Simulation summary

Calculations on tetragonal LiPt6Zn (P4/mmm) with r²SCAN yield a density of states N(E) averaged over approximately EF ± 0.2 eV of 0.670 states/eV per atom. With r²SCAN, we obtain for hexagonal WMoCo6 (P-6m2) (15 GPa) a density of states N(E) averaged over approximately EF ± 0.2 eV of 0.588 states/eV per atom, a spin polarization P close to the Fermi level of 7.18 % and a highest spin moment of any atom of 0.552 μB.